DFT results

r2SCAN+rVV10 predicts that a neutral F interstitial in cubic LiTl2FeF6 (No. 225) (30-atom simulation cell) has a M_tot per cell of 16 μB and a largest atomic spin magnetic moment of 4.145 μB.
r2SCAN predicts that a Te-for-Sb substitution (site 5 of 5) in triclinic In7P2Sb5 (No. 1) (on 1 of 10 sublattice sites) has a unit-cell parameter a of 4.540 angstrom, a unit-cell edge length b of 7.832 angstrom, a lattice parameter c of 13.50 angstrom, an average distance from the dopant site to its 4 nearest neighbors of 2.940 angstrom and a per-atom volume change ΔV/V0 of 1.292 %.
PBEsol predicts that the tetragonal Sc5PdGa4 (110) surface (No. 123) (slab thickness = 4.7 Å) has a specific surface energy of 1.38 J m-2.
r2SCAN gives Co3Ni3Cu10 (Cmmm) a crystal density of 9.076 g/cm^3, a mean nearest-neighbour distance of 2.494 angstrom, a unit-cell parameter a of 7.202 angstrom, a unit-cell edge length b of 10.05 angstrom, a lattice parameter c of 4.997 angstrom and an average distance from Ni to its 12 nearest neighbors of 2.516 angstrom.
HSE06 gives a neutral vacancy on the Br sublattice in a sheet of LuH2Br (32-atom simulation cell) an electron affinity of 3.24 eV.
r2SCAN predicts that Fe substituting for Pt (next to 6 Zn) in La2Pt5Zn5 (Pmmm) (1 in 10) has a unit-cell parameter a of 4.284 angstrom, a unit-cell edge length b of 5.342 angstrom, a lattice parameter c of 9.524 angstrom, an average distance from the dopant site to its 6 nearest neighbors of 2.712 angstrom and a per-atom volume change ΔV/V0 of -0.013 %.
PET-OMat-S+D3(BJ) (machine-learned potential) predicts that monoclinic SrCuBiSe3 (No. 11) has an E_f of -0.86 eV/atom.
HSE06 predicts that the rhombohedral NaLuPo2 (11-20) surface (No. 166) (slab thickness = 6.6 Å) has an ionization energy of 4.52 eV.